DFT results

| compound | space group | functional | remark | highest phonon wavenumber at q = 0 (without LO–TO splitting) [cm-1] |
|---|---|---|---|---|
| Li2ZnGeS4 | I-42m | vdW-DF-cx | without LO-TO splitting | 420 |
| Co4CuAgAl2 | No. 65 | PET-OMat-S (machine-learned potential) | without LO-TO splitting | 329 |